DFT results

Compound & Symmetry & Case & Method & Remark & Result \\
\hline
Nb$_2$HfB$_4$ & Immm & O$_{i}$[0] center, 35-atom host supercell & DFT-HSE06 & - & DOS within ~0.4 eV of E$_F$ 0.155 states/eV per atom \\
InRu$_3$Sc$_4$ & P4/mmm & Zr$_{Sc}$ center, on 1 of 16 sublattice sites & r2SCAN+SOC & - & DOS within ~0.4 eV of E$_F$ 0.494 states/eV per atom \\
CdAs2 & I4122 & Fe substituting for As, 1 in 16 & DFT (LDA) & - & total spin magnetic moment of the cell 3 μ_B; largest atomic spin magnetic moment 2.678 μ_B \\
SnHfS$_3$Te & P3m1 & - & rVV10 & doubtful & DOS within ~0.4 eV of E$_F$ 0.383 states/eV per atom \\
Al$_8$Ag & I4/mmm & (101) surface, 10.9 Å thick film & DFT-r2SCAN & - & vacuum work function 4.3 eV \\
GeCu$_2$O$_4$ & C2/c & S$_{O}$ center, on 1 of 16 sublattice sites & DFT-PBEsol & doubtful: it relaxed to a cell whose proportions differ from the given one's by over 8% & total spin magnetic moment of the cell 0.064 μ_B; largest atomic spin magnetic moment 0.548 μ_B \\
SnTaNbO6 & Cm & neutral O vacancy (site 4 of 6), 27-atom cell & DFT-PBEsol & - & computed largest gap near E$_F$ 1.684 eV; computed gap between the highest occupied and lowest unoccupied levels 0.261 eV \\
VZrHfS$_6$ & R3 & Vac$_{Hf}$[0] center, relative to the pure elements, supercell of 36 atoms & r2SCAN+D3(BJ)-ATM & - & ΔE$_f$ 7.3 eV \\
BiCuBa$_2$O$_6$ & I4/mmm & V$_{O}$[0] center (site 1 of 2), 40-atom host supercell & HSE12s & doubtful: the moment doesn't fit the electron count, so bands are partly filled on this k-mesh & computed gap between the highest occupied and lowest unoccupied levels 0.000 eV; total spin magnetic moment of the cell 1.75 μ_B; largest atomic spin magnetic moment 0.723 μ_B \\
Cr$_4$MoNb & F$\bar{4}$3m & V$_{Cr}$[0] center, 24-atom host supercell & MVS & - & DOS within ~0.4 eV of E$_F$ 1.112 states/eV per atom \\
CdIn2O4 & I41/amd & Pd substituting for In, 1 in 8 & MACE-MPA-0 (machine-learned potential) & - & energy of substitution 3.5 eV \\
Li$_2$MgSiSTe$_3$ & Cm & - & DFT-PBEsol & - & bulk modulus B 33 GPa \\
In$_2$ZnMg$_6$ & P$\bar{6}$2m & - & DFT (LDA) & - & DOS within ~0.4 eV of E$_F$ 0.379 states/eV per atom \\
AgNiPt$_4$ & P4/mmm & - & r2SCAN+rVV10 & doubtful: it includes the strain energy of another functional's geometry & E$_f$ -0.1 eV/atom \\
SbScO3 & R3m & - & DFT-HSE06 & - & volume per atom 15 A^3/atom \\
ZnAgCr$_4$Te$_2$Se$_6$ & R3m & - & HISS & - & computed bandgap 0.0 eV \\
TaNbSi$_3$C$_5$ & P3m1 & N$_{C}$ center (site 3 of 5), 6.67% N doping & DFT-PBEsol & - & DOS within ~0.4 eV of E$_F$ 0.264 states/eV per atom \\
Hf3TiN4 & C2/m & C substituting for N (site 1 of 5), 1 in 24 & MACE-MPA-0 (machine-learned potential) & - & energy of substitution 1.3 eV \\
Sn$_4$CuNi$_2$ & R$\bar{3}$m & (10$\bar{1}$1) surface, 7.1 Å thick film & DFT-HSE06 & doubtful: it includes the strain energy of another functional's geometry & surface energy 0.9 J m-2 \\
PtSn$_2$S$_2$Se$_4$ & P3m1 & V$_{Se}$[0] center (site 3 of 4), 63-atom host supercell & optB88-vdW & - & computed gap between the highest occupied and lowest unoccupied levels 0.130 eV \\
AlCu$_5$Ni$_2$Pt$_2$ & C2 & Au$_{Cu}$ center (next to 2 Al, 6 Cu, 2 Ni and 2 Pt), on 1 of 15 sublattice sites & DFT-r2SCAN & - & DOS within ~0.4 eV of E$_F$ 0.519 states/eV per atom \\
YMoN3 & P21/m & (110) surface, 11.9 Å film & DFT-PBEsol & - & E$_{vac}$ − E$_{VBM}$ 5.5 eV \\
Al$_4$SrBaO$_8$ & Imm2 & H$_{i}$[0] center, relative to the pure elements, supercell of 28 atoms & AM05 & doubtful: it includes the strain energy of another functional's geometry & ΔE$_f$ 2.7 eV \\
WMnCu$_6$Se$_8$ & P$\bar{4}$m2 & V$_{Se}$[0] center (next to 3 Cu and 1 Mn), 32-atom host supercell & vdW-DF2 & - & total spin magnetic moment of the cell 7.997 μ_B; largest atomic spin magnetic moment 3.831 μ_B \\